First-principles data

| Crystal | Case | Theory | Remark | Bond length Cl-W [Å] | Hydrogen-bond length from H to its acceptor (accepted from O) [Å] | Height above the adsorbate-free surface's top heavy atom [Å] |
|---|---|---|---|---|---|---|
| hydroxylated α-Al2O3(0001) (15.3 bridging OH/nm²) | Cl atom (bonded to W; accepting an H bond from O) of intact adsorbed WOCl4, at a coverage of 0.73/nm² | r²SCAN+rVV10 | a bond of the surface opens | 2.46 | 2.15 | 2.8 |